* SiGe (F-43m) with Be on 1.56% of the Ge sites (3.7×10²⁰ cm⁻³), ordered alloy, periodic array of neutral dopants, at the undoped r2SCAN lattice, no spin-orbit coupling: LAK on r2SCAN geometries (remark: the same calculation in HSE06 missed its lab check) free-hole optical mass m$_{opt}$ 0.349 mₑ, unscreened plasma frequency 1.70 eV
* substitutional N on the O site near the interface of Al$_{2}$O$_{3}$ on Al$_{0.25}$Ga$_{0.75}$N(0001), 2.9 Å into the amorphous Al2O3 from interface 2, the N face, (000-1), of Al0.25Ga0.75N against Al2O3, at a site bonded to 3 Al, Fermi level at the VBM of Al0.25Ga0.75N, against N2 molecules and O2 molecules: DFT-r2SCAN (remark: one site in one model; its depth differs with its charge; not checked against measurements) E$_{form}$(q = +1) 6.03 eV
* Bi_2 cluster on a 1T-PtSe$_{2}$ monolayer, unreacted adsorbed state: rev-vdW-DF2 (remark: the same calculation in r2SCAN+rVV10 missed its lab check) relative energy of the upright or heaped isomer with respect to the flat-lying isomer 0.27 eV
* BN (F-43m), Be on B's site next to C on B's site, charge 0, atom: C with 4 N at 1.46 to 1.52 Å, part of the defect: r2SCAN ΔSCF (remark: such values missed their lab check) C 1s core-level shift with respect to C_N in the -1 charge state 8.92 eV, initial-state contribution to the C 1s core-level shift relative to substitutional C on the N site in charge state -1 9.16 eV, final-state screening term in ΔE$_{B}$(C 1s) relative to C_N(q = -1) -0.24 eV
* single adatom of Hf at a step of type A (square microfacet) on Os(0001): transition-state theory on PBEsol with r2SCAN+rVV10's prefactor (remark: the same calculation in r2SCAN+rVV10 missed its lab check on barriers; the prefactor is assumed, and may be tenfold off) exchange rate per path for step descent at 25 °C 8.2e-06 s⁻¹, exchange rate per path for step descent at 100 °C 0.026 s⁻¹, exchange rate per path for step descent at 250 °C 240 s⁻¹, exchange rate per path for step descent at 400 °C 39000 s⁻¹
* the reactant complex of the gas-phase protolysis BBr3 + HN(CH3)2 → BBr2N(CH3)2 + HBr, singlet: ωB97X-D3(BJ) S − ΣS(free reactants) at 298 K, 1 bar -176.4 J/(mol K), sum of Hirshfeld charges on the atoms of the first reactant -0.40 e
* α-cristobalite SiO$_{2}$(101) with a single-silanol density of 4.9 nm⁻², band of the Si-O stretch of O bonded to Hf and Si (mixed with the Hf-O stretch of O bonded to Hf and Si; one mode per cell) at the reacting site after the step O-HfCl3* + H2Se → O-HfCl2(SeH)* + HCl (earlier: HfCl4 binds at O-H and loses Cl as HCl), A$_{cell}$ = 1.6 nm²: HSE06-D3(BJ) (remark: the product may have lower forms) average bond length for the stretching mode 1.615 angstrom
* 4H-SiC (P63mc), Gd on C's site, 4H polytype, quasi-cubic (k) C site, charge +2, 1 unpaired electron, Gd relaxed off the site, no free-carrier scattering, 1e20 defects/cm³: PBEsol (partly with r2SCAN force constants) + T-matrix and Boltzmann transport (remark: the same calculation in r2SCAN missed its lab check on dopants that give free carriers; the defect's scattering is probably a little low; leaves out scattering by the defect's spin or reorientation; from a small supercell, whose images affect the defect strongly; rough, as its distortion may be an artifact of one k-point) average inverse phonon lifetime due to defects at 2 THz 31 ns⁻¹, average inverse phonon lifetime due to defects at 3 THz 93 ns⁻¹, average inverse phonon lifetime due to defects at 4 THz 230 ns⁻¹, average inverse phonon lifetime due to defects at 6 THz 130 ns⁻¹, average inverse phonon lifetime due to defects at 8 THz 240 ns⁻¹, average inverse phonon lifetime due to defects at 12 THz 240 ns⁻¹
* amorphous In-Ga-Zn oxide (In:Ga:Zn = 1:1:4), O vacancy (charge +1): HSE06 on r2SCAN geometries (remark: not checked against measurements; a learned potential made the glass; such forms are almost never the stable ones; some sites may ionize in a larger cell) standard deviation of the full EPR spectrum due to In, Ga and H hyperfine coupling, averaged over 22 sites 76.5 mT, minimum standard deviation of the full EPR spectrum due to In, Ga and H hyperfine coupling among 22 sites 3.5 mT, standard deviation σ of the entire electron paramagnetic resonance spectrum due to indium, gallium and hydrogen hyperfine splittings, largest of 22 sites 461.4 mT, 1σ variation in the total rms hyperfine broadening of the ESR spectrum by In, Ga and H nuclei over 22 sites 104.5 mT
* baddeleyite-type hafnium(IV) oxide, S$_{O}$-S$_{O}$, charge +1, spin 1/2, on the O site with 3 Hf at a mean 2.08 Å and the O site with 3 Hf at a mean 2.08 Å, about C1 symmetry, nucleus: O with 4 Hf at 2.17 to 2.24 Å, 2.78 Å from the atom with the most spin: r2SCAN on HSE06 geometries (remark: this charge is never the stable one; the sign means little, as η is near 1) oxygen-17 quadrupole coupling constant (QCC) -0.77 MHz
* (0001)-oriented β-Si$_{3}$N$_{4}$ with surface concentrations of 6.0 × 10¹⁴ OH/cm² and 6.0 × 10¹⁴ NH/cm², C atom (in C12H33HfN4; bonded to 3 H and C; one of 4 alike) of reacted Hf(NEtMe)4 (turned into C12H33HfN4 (with H from the slab, on O)), 0.67 nm⁻² coverage: r2SCAN on r2SCAN+rVV10 geometries (remark: the surface is metastable, as it has a lower form; other products may be lower) ground-state Bader charge of C 0.02 e, final-state Bader charge of C, including the core-hole charge -1.08 e, Bader electron gain ΔN of the adsorbate in response to core ionization (overestimates the transferred charge) 0.09, spread of the C 1s initial-state shifts across like atoms (highest minus lowest) 0.16 eV
* reaction MoCp(CO)2(NO)* → MoCp(CO)(NO)* + CO* on Mo(321) precovered with 10.8 NH per nm², lateral cell area: 1.67 nm²: rev-vdW-DF2 (remark: this method missed its lab check on clean surfaces' barriers; the saddle has no imaginary mode on a rigid slab; an earlier saddle may be higher; the top lies below the separated reactants or products) energy of the activated complex relative to the reactant in the gas phase -1.76 eV
* clean monoclinic WO$_{3}$(001), ordered monolayer of the carboxylic acid C8H8O2 (R-COOH → RCOO* + H*, R = benzyl, H* on a surface anion): r2SCAN+rVV10 on rev-vdW-DF2 geometries (remark: this kind of calculation missed its lab check; at one density or more, protons moved, so the layer isn't quite the equation's product) preferred areal density based on per-molecule energy (1.84 versus 3.69) 3.69 molecules/nm²
* Si(001)/SiO$_{2}$/HfO$_{2}$ stack, O atom (bonded to 3 Hf at 2.03 to 2.16 Å; 2.5 Å from the defect's centre; 3.4 Å into the amorphous HfO2 from the SiO2/HfO2 interface nearest the channel's upper face) at an O vacancy (charge 0; 2.7 Å into the amorphous HfO2 from the SiO2/HfO2 interface nearest the channel's upper face) in a stack: r2SCAN ΔSCF on HSE06 geometries (remark: atoms' shifts narrowly missed their lab check; one small model of the interface; includes this model's interface dipole) O 1s core-level shift (CLS) referenced to the mean binding energy within the a-SiO$_{2}$ on the channel's upper side in the absence of the defect -1.65 eV
* Hf0.5Zr0.5O2/SiO2 on Si(001), Si atom (bonded to 4 O at 1.61 to 1.64 Å; 4.3 Å from the defect's centre; 2.5 Å into the amorphous SiO2 from the Si/SiO2 interface at the channel's lower face) at interstitial H (charge -1; 1.8 Å into the amorphous SiO2 from the SiO2/Hf0.5Zr0.5O2 interface nearest the channel's lower face) in a stack: HSE06 ΔSCF (remark: atoms' shifts narrowly missed their lab check; one small model of the interface; the frozen core made Si's shifts 12% too large in test molecules; includes this model's interface dipole) Si 2p CLS vs. the average BE inside defect-free Si 2.35 eV
* glassy SiO_x at x = 1.5 (Si$_{44}$O$_{66}$ structural model), reaction Si-O + H2 → Si-H + H-O of one molecule with one Si-O bond, one representative reaction site, 1.62 Å bond, target Si linked to 3 O and 1 Si, leaving-group O linked to 2 Si at 148° to that bond: PBE0-D3(BJ) on r2SCAN+rVV10 geometries (remark: the same calculation in r2SCAN+rVV10 missed its lab check on reaction energies; the glass is a bond-switching model) E(product) − E(empty glass) − E(free molecule) 1.70 eV
* Rh(111) (clean), band of the in-plane vibration of H bonded to three Rh (the lower in wavenumber of 2 such; one mode per cell) at the reacting site after the step SiH2Cl* → SiH2* + Cl* (earlier: SiH2Cl2 dissociates at its bond to Cl), A$_{cell}$ = 1.0 nm²: DFT-PBEsol (remark: such values missed their lab check in r2SCAN+rVV10; the product may have lower forms) ν̃_harm 607 1/cm
* stack of two identically oriented CdCl$_{2}$ monolayers in the AbC BcA arrangement, atomic planes listed from the bottom, A/B/C for anions and a/b/c for cations: optB86b-vdW (remark: not checked against measurements) ΔE relative to AbC AbC stacking 0.29 meV per unit cell, perpendicular distance between facing atomic planes of neighbouring layers 2.967 angstrom, interlayer shear frequency ω$_{S}$ in the rigid-layer model 16.3 1/cm, layer-breathing mode (LBM) frequency for rigid layers 32.3 1/cm
* Si–N bond cleavage in the silicon nitride cluster model Si(NHSiH$_{3}$)$_{2}$(NH$_{2}$)-NH$_{2}$ by HF with HCl in aqueous solution, associative mechanism, 3 additional explicit waters, preformed etchant complex at 1 mol/L: LC-ωPBE-D3(BJ)/SMD//B3LYP-D4 (remark: this method missed its lab check) Gibbs free energy of the reactant complex relative to the separated reactants at 25 °C -33.6 kJ/mol, free energy of the Si–F bond-forming transition state TS1 relative to the isolated reactants at 25 °C -17.5 kJ/mol, G(adduct intermediate) − G(separated reactants) at 25 °C -113.6 kJ/mol, Gibbs energy at 25 °C of the second transition state, where the silicon–nitrogen bond breaks, referenced to infinitely separated reactants -54.7 kJ/mol, ΔG of the product complex vs. separated reactants (25 °C) -148.7 kJ/mol
* elementary step cyclo[C(CH$_{2}$CH$_{3}$)CH$_{2}$CH$_{2}$CH$_{2}$CH]* → cyclo[C(CH$_{2}$CH$_{3}$)CH$_{2}$CH$_{2}$CHCH]* + H* on the Al/Ru-terminated RuAl(110) surface: rev-vdW-DF2 (remark: not checked against measurements) ΔE$_{rxn}$ (species adsorbed separately) -0.41 eV
* clean Ge(100)-p(2×2) surface with asymmetric dimers, adsorbed product of the step InMe2* → InMe* + Me* (earlier: InMe3 dissociates at its bond to Me), 0.78 nm⁻² coverage: r2SCAN on r2SCAN+rVV10 geometries (remark: the product may have lower forms) change in vacuum level on adsorption (after minus before) -0.57 eV
* CH$_{3}$CH$_{2}$I* → CH$_{3}$CHI* + H* on Ru(0001) precovered with 0.6 cymene nm⁻², 1.59 nm² cell, cymene: p-cymene: harmonic transition-state theory on optB88-vdW//rev-vdW-DF2 (remark: the same calculation in rev-vdW-DF2 missed its lab check on clean surfaces' barriers; any barrier to entering the layer is left out; only an estimate, as no saddle converged; further bonds break past the saddle) log10 of the reactive sticking coefficient at 300 °C, neglecting site blocking by the layer -3.8
* aqueous [Co(C5H7O2)(H2O)4]²⁺, octahedral, singlet, ligand bound by 2 carbonyl O; ligand, in any protonation state: acetylacetonate: B3LYP-D4/C-PCM with no outer waters r(Co–O), ligand carbonyl 1.850 angstrom, shortest bond distance between cobalt and an aqua ligand 1.928 angstrom, longest Co–water bond distance 1.959 angstrom
* zirconium(III) nitride (Fm$\bar{3}$m), S$_{i}$ defect, energetically preferred kick-out site, S on the N site with the N atom pushed off-lattice, S coordinated by 6 Zr, S$_{2}$ molecule as S source: RPBE on rescaled r2SCAN geometries (remark: not checked against measurements; the lowest interstitial has a host atom off its site, which may take a high barrier to reach; in the undisturbed crystal it would dissolve less, bind to vacancies much more strongly and perhaps move faster; the small cell strains the interstitial, raising its energy) heat of solution without zero-point correction 4.63 eV, ZPE-corrected solution energy (ZPE from r2SCAN) 4.68 eV
* amorphous In-Ga oxide (In:Ga = 1:1), O atom (of a hydroxyl; neighbours In at 2.16 Å (which has 5 O), In at 2.36 Å (6 O); H at 0.976 Å; 0.98 Å from the defect) at interstitial H (charge +1; as a hydroxyl; nearest metals In at 2.6 Å, In at 2.6 Å, In at 3.0 Å, In at 3.4 Å and In at 3.4 Å), 1 eV broadening, energy scale calibrated to ZnO's measured peak: LAK with a full core hole on r2SCAN geometries (remark: not checked against measurements; a learned potential made the glass) absorption cross-section at the only O K-edge peak 1.45 Mb
* GaN(10-10), with one F on each top Ga and one H on each top N, etch step *GaF + *NH + HF(g) + H2O(g) → *GaF-F + *NH-H + H2O(g) (HF splitting its H-F bond over GaF and NH, with H2O as the proton's relay), 0.99 nm² cell: r2SCAN+rVV10 (remark: not checked against measurements; a higher saddle may lie on the way; the saddle covers only a later part of the step; the saddle covers only part of the step) ΔE‡_rev (adsorbed products → TS) 0.37 eV
* gaseous Rh(NH2)2, name: diamidorhodium: r2SCAN-D4//ωB97X-D3(BJ) (remark: not checked against measurements; this method's vertical and adiabatic electronic energies are in an impossible order, so at least one is poor) electron affinity at the fixed neutral geometry 1.07 eV
* gas-phase dissociative ionization e⁻ + CuF(hfac) → Cu(hfac) + F⁺ + 2 e⁻, hfac: hexafluoroacetylacetonato: r2SCAN-D4//ωB97X-D3(BJ) (remark: not checked against measurements; the double hybrid and the other functionals disagree) thermochemical threshold at 0 K 21.60 eV
* theta-aluminum(III) oxide, H$_{i}$-N$_{O}$, charge 0, at a 3-fold site of O, Cs symmetry, local vibrational mode: the highest of 2, mainly a stretch of N-H: DFT-r2SCAN 1D anharmonic fundamental frequency along this mode 3415 1/cm, anharmonic v = 0 → 2 transition wavenumber 6694 1/cm, anharmonically corrected fundamental band position after H-to-D exchange 2515 1/cm, anharmonic isotopic frequency ratio ν_H/ν$_{D}$ 1.358, relative anharmonic correction to the harmonic frequency -3.8 %
* W/o-Hf$_{0.5}$Zr$_{0.5}$O$_{2}$/W stack in short circuit ((001)-oriented Pca2_1 film, (110)-oriented metal), 8 cation planes thick, ordered alloy, bcc W strained to fit the film, abrupt single-domain model, polarization counted from cubic fluorite, with Ta in place of all the outermost cations and 1/2 O added for each outermost cation at its top interface, at the bottom electrode: RPBE on r2SCAN+rVV10 geometries (remark: the same calculation in r2SCAN+rVV10 missed its lab check; includes any change in the interface's bonding) change in electron Schottky barrier height on polarization reversal (P away from minus toward the electrode) -0.50 eV
* Ag atom dissolved interstitially in amorphous Zn$_{2}$SiO$_{4}$, mean of per-cell minimum-energy sites: HSE06 on r2SCAN geometries (remark: not checked against measurements; a learned potential made the glass) (2+/+) CTL above the VBM 0.40 eV
* decomposition of surface-bound Al(CH$_{3}$)$_{2}$Cl to surface-bound Al(CH$_{3}$)Cl and CH$_{3}$ on aluminum-terminated Ni$_{2}$Al$_{3}$(10$\bar{1}$1): harmonic transition-state theory on r2SCAN+rVV10//rev-vdW-DF2 (remark: the same calculation in rev-vdW-DF2 missed its lab check on barriers) log₁₀ of the forward rate constant k$_{f}$ (s⁻¹) at 200 °C 10.2, log₁₀ of the forward rate constant k$_{f}$ (s⁻¹) at 300 °C 10.7, log₁₀ of the forward rate constant k$_{f}$ (s⁻¹) at 400 °C 11.0, log10 of the site-normalized backward rate constant in s⁻¹ at unit coverages, 300 °C 7.9, log10 of the reaction probability per incident gas molecule at 300 °C 0.0